First-principles data

| compound | space group | case | functional | remark | result |
|---|---|---|---|---|---|
| In3GaAl3N7 | Cm | Y substituting for In (site 1 of 3), 1 in 6 | r2SCAN | - | unit-cell edge length a 14.54 Å; unit-cell parameter b 3.280 Å; c lattice constant 8.032 Å; average nearest-neighbor distance at the 4-coordinate dopant site 2.213 Å; per-atom volume change ΔV/V0 1.123 % |
| Rh₃CoGa₄ | P4/mmm, tetragonal | (110) face, 8.4 Å thick film | HSE06 | doubtful: the k-mesh, or the interpolation on it, may be too coarse | work function φ 4.70 eV |
| GdGa₃O₆ | C2/m, monoclinic | - | MS1 | - | formation energy from the elements -2.28 eV atom⁻¹ |
| Pt₂PdCu₃ | P4/mmm, tetragonal | (110) face, 7.7 Å thick film | HSE06 | - | computed bandgap 0.00 eV |
| Ti₃Ga₅ | Pmmm, orthorhombic | Ta replacing Ti (next to 8 Ga and 4 Ti), sublattice concentration 1/12 | PBEsol | - | energy of substitution 0.59 eV |
| Sr₂IrO₃ | Immm, orthorhombic | (100) face, 3.6 Å thick film | r2SCAN+D3(BJ) | doubtful | work function φ 2.27 eV |
| VMoAs₄ | Cm, monoclinic | (010) face, 4.9 Å thick film | r2SCAN | - | density of states within about 0.2 eV of the Fermi energy 0.609 states/eV per atom |
| ordered Ba₀.₂₅Ca₀.₇₅Al₂ | Cm, monoclinic | neutral Ca interstitial, 36-atom supercell | r2SCAN | - | maximum host-atom displacement 1.637 Å |
| La2Sc4Ge3O2 | I4/mmm | (101) surface, 4.2 Å film | r2SCAN | - | surface energy per unit area 1.21 J/m2 |
| rock salt HfC | - | - | HSE06 | - | density of states within about 0.4 eV of the Fermi energy 0.100 states/eV per atom |
| La₃InGa | Fmmm, orthorhombic | - | PBEsol | - | formation energy from the elements -0.47 eV atom⁻¹ |
| LaAl3Ge2 | P63/mmc | neutral Ge vacancy, 48-atom cell | PBEsol | - | density of states within about 0.4 eV of the Fermi energy 0.445 states/eV per atom |
| NiSi | C2/m | - | optB86b-vdW | - | density of states within about 0.2 eV of the Fermi energy 0.307 states/eV per atom; Fermi-surface average of vF 6.612 10⁵ m/s |
| Cd₄HgSeTe₄ | Cm, monoclinic | - | HSE06 | - | computed bandgap 1.00 eV |
| BaMgPt₂Al | I4̄m2, tetragonal | - | r2SCAN | - | unit-cell edge length a 4.316 Å; c lattice constant 11.67 Å |
| Fe₂Ir | C2/m, monoclinic | (001) face, 17.5 Å thick film | PBEsol | - | net magnetic moment μ 1.62 Bohr magnetons per atom |
| Sr₂CaI₆ | C2/m, monoclinic | - | HISS | - | computed bandgap 5.12 eV |
| ScTiIr | Pnma, orthorhombic | (010) face, 8.6 Å thick film | r2SCAN | - | mean nearest-neighbour distance 2.528 Å; slab thickness between the outermost nuclei 6.501 Å; shortest interatomic contact 2.393 Å |
| Hf₂IrPd | C2/m, monoclinic | (001) face, 19.9 Å thick film | r2SCAN | - | surface energy per unit area 2.00 J/m2 |
| Sc₃CoZn₂ | P4/mmm, tetragonal | (110) face, 6.8 Å thick film | BEEF-vdW | doubtful: it includes the strain energy of another functional's geometry | surface energy per unit area 1.40 J/m2 |
| La₄GeP₂ | Cmcm, orthorhombic | - | HSE06 | doubtful: it includes the strain energy of another functional's geometry | formation energy from the elements -1.33 eV atom⁻¹ |
| MgSc₂O | R3m, rhombohedral | (112̄0) face, 9.6 Å thick film | LDA | - | computed bandgap 0.00 eV |
| Ti5Si4 | P41212 | Ga substituting for Si (site 2 of 2), 1 in 16 | N12 | doubtful: it includes the strain energy of another functional's geometry | energy of substitution 1.13 eV |
| HfNi₂Si₂ | I4/mmm, tetragonal | Pb replacing Ni, with 25% lead | HSE06 | - | density of states within about 0.4 eV of the Fermi energy 0.258 states/eV per atom |